Simulation summary

| Formula | Space group | Theory | Remark | Formation energy per atom [eV/atom] |
|---|---|---|---|---|
| Ga2 Hf1 Sb2 Ti1 | No. 74 | PET-OMat-S (machine-learned potential) | - | -0.31 |
| In1 N1 O1 Zn1 | No. 26 | LDA | - | -1.01 |
| F6 Ge1 Li1 Na1 | No. 149 | LDA | doubtful: it includes the strain energy of another functional's geometry | -2.91 |
| Br3 Cd1 P1 Zn2 | No. 6 | PET-OMAD-S+D3(BJ) (machine-learned potential) | - | -0.69 |
| Ag2 B2 Se1 Te3 | No. 5 | AM05 | doubtful: it includes the strain energy of another functional's geometry | 0.14 |
| CaLa2VO6 | R-3 | r2SCAN+D3(BJ) | - | -3.38 |
| Cu1 P1 S1 | No. 31 | revTPSS | doubtful: it includes the strain energy of another functional's geometry | -0.03 |
| Al1 Pt3 Ta1 | No. 63 | PBEsol | - | -0.78 |
| Ge2C | I-4m2 | optB86b-vdW | - | 0.52 |
| Au1 Ca1 P1 | No. 194 | PBEsol | - | -0.93 |
| Mg1 Pb3 S4 | No. 12 | r²SCAN | - | -0.90 |
| C1 Ta1 Zr1 | No. 12 | PET-OMAD-S (machine-learned potential) | - | -0.63 |
| Y6Al2N | Fm-3m | HSE06 | doubtful: it includes the strain energy of another functional's geometry | -0.63 |
| Ga1 K1 Si1 | No. 194 | LDA | - | -0.13 |
| Ge4Se2STe | Cmmm | LDA | - | -0.22 |
| As5 Ga7 P2 | No. 160 | r2SCAN+D3(BJ)-ATM | - | -0.46 |
| BaSrTiTe2Se2 | P21 | AM05 | doubtful: it includes the strain energy of another functional's geometry | -1.41 |
| Co1 Cu4 Nb1 | No. 216 | SevenNet-0 (machine-learned potential) | - | 0.13 |
| At3 Tl2 | No. 141 | HSE06 | - | -0.79 |
| Cs2 Na1 Nb1 Se4 | No. 121 | MS1 | - | -1.15 |
| C1 N1 Ta2 | No. 36 | PET-OMAD-S (machine-learned potential) | - | -0.86 |
| C1 Mg2 N1 V4 | No. 164 | MACE-MPA-0 (machine-learned potential) | - | -0.42 |
| Hf3Te2 | I4/mmm | LDA | - | -0.64 |
| KCsLi2S2 | P4mm | PBEsol | - | -1.24 |
| NbZrN | P4/nmm | HSE06 | - | -0.85 |
| SrZrSeO6 | P312 | MACE-MPA-0 (machine-learned potential) | - | -2.24 |
| Nb2WMo2 | I4/mmm | HSE06 | doubtful: it includes the strain energy of another functional's geometry | -0.09 |
| tetragonal LiYO₂ | - | r²SCAN | - | -3.15 |
| Cu3 Ni1 | No. 47 | PBEsol | - | 0.01 |
| CoGeN2 | P63/mmc | r²SCAN | - | 0.40 |
| Ba1 N2 Zr1 | No. 129 | optPBE-vdW | - | -1.49 |
| Ni1 Rh3 Zr8 | No. 89 | PBEsol | - | -0.51 |